[DFT (r2SCAN)] Li5Se [P-62m, No. 189]: cell volume per atom = 17.4 Å³/atom
[PET-OMAD-S (machine-learned potential)] TiPdAl [P63/mmc, No. 194]: cell volume per atom = 14.9 Å³/atom
[Stillinger-Weber (force field)] Cd6S2Te3Se [Cm]: cell volume per atom = 29.7 Å³/atom
[DFT (r2SCAN)] HfCu4Ga [F-43m, No. 216]: cell volume per atom = 13.6 Å³/atom
[DFT-PBEsol] Pd3NiSi2 [P-4m2]: cell volume per atom = 14.4 Å³/atom
[PET-MAD-S 1.6+D3(BJ) (machine-learned potential)] CaPbS2 [R-3m]: cell volume per atom = 24.7 Å³/atom
[TM] Pd2Cd5Au [Cmmm, No. 65]: cell volume per atom = 17.8 Å³/atom
[vdW-DF2] NaBaBiWO6 [F-43m, No. 216]: cell volume per atom = 16.2 Å³/atom
[SCAN] AlNbO4 [Cmmm, No. 65], under uniaxial strain of -3% in the [100] direction: cell volume per atom = 10.0 Å³/atom
[DFT-PBEsol] Mo2Ru4AgAl [R-3m, No. 166]: cell volume per atom = 14.2 Å³/atom
[WC] InO [I4/mmm, No. 139]: cell volume per atom = 18.1 Å³/atom
[r²SCAN+rVV10+SOC] Mg3Sc4Zr [P4/mmm, No. 123]: cell volume per atom = 23.4 Å³/atom
[rev-vdW-DF2] HfZr2SSe5 [Cm, No. 8]: cell volume per atom = 24.8 Å³/atom
[MACE-MPA-0 (machine-learned potential)] Nb2Ni3Co [R-3m, No. 166]: cell volume per atom = 13.0 Å³/atom
[PET-OMAD-S (machine-learned potential)] YPd2Al [P63/mmc, No. 194], under an applied pressure of 9 GPa: cell volume per atom = 17.0 Å³/atom
[DFT (r2SCAN)] CrAg3S4 [P-43m, No. 215]: cell volume per atom = 27.2 Å³/atom